Simulation summary

## Zr5Ta (P-62m), on the lattice of Ti5Ta
r²SCAN results
mean distance to the nearest neighbour: 2.864 Å
mean distance from the Zr site to its 12 nearest neighbours: 2.917 Å

## Ag₂SnSbSe₄ (P2/m, No. 10)
GGA-PBEsol results
energy of formation: -0.2 eV/atom

## Ti2AuNiCu2In2 (P-4m2)
r2SCAN+rVV10 results
volume: 15 Å³/atom

## KB₃S₅ (P1, No. 1)
BLYP+D3(BJ) results
mean electron mass: 1.17 m_e

## RhIn₃ intermetallic (Cmcm, No. 63)
MACE-MPA-0 (machine-learned potential) results
elastic Debye temperature: 214.8 K

## Ag₂HgSiSe₃Te (Cm, No. 8), +1.5% biaxial strain in the (010) plane, other dimensions held
r²SCAN results
energy relative to the unstrained cell: 3.992 meV/atom
mean in-plane stress, positive in tension: 1.555 GPa

## CaC₂ (calcium carbide) (P1̄, No. 2)
GGA-PBEsol results
mean electron mass: 0.44 m_e

## CdF2 (Pnma), +3% biaxial strain in the (010) plane
HSE06+BSE results
refractive index at 589 nm with excitons: 1.727
experiment: unstrained CdF2 (C1 (fluorite), Fm-3m): refractive index 1.56 (at 589 nm)

## BaHOBr (P6₃mc, No. 186), on the lattice of SrHOBr
LDA results
mean electron mass: 0.34 m_e

## NbTiS₂Se₂ (R3m, No. 160), at 3 GPa
mBEEF results
calculated band gap: 0.0 eV

## Nb2MoSe6 (C2/m)
rVV10 results
energy of formation: -0.7 eV/atom

## MgIn₂Te₄ (magnesium indium telluride) (Ama2, No. 40)
v2-sregTM results
mean electron mass: 0.15 m_e

## Cd5SSe3Te (I4mm)
r²SCAN results
density of states within about 0.2 eV of the Fermi level: 0.089 states/eV per atom

## K₂Na₃Br₅ (potassium sodium bromide) (C2/m, No. 12)
r²SCAN results
density: 2.962 g/cm³
mean distance to the nearest neighbour: 2.962 Å
lattice constant a: 15.52 Å
lattice constant b: 4.353 Å
lattice constant c: 11.14 Å
β of the conventional cell: 125.4 °

## MnTe2 (R-3m), -0.8% biaxial strain in the (0001) plane
PBEsol+DMFT results
largest lasting moment of a d shell in the paramagnet: 3.038 μB
largest instantaneous moment of a d shell: 3.285 μB

## Pt₇In intermetallic (Fm3̄m, No. 225)
GGA-PBEsol results
lowest optical phonon at the zone centre (negative if imaginary): 80.36 cm⁻¹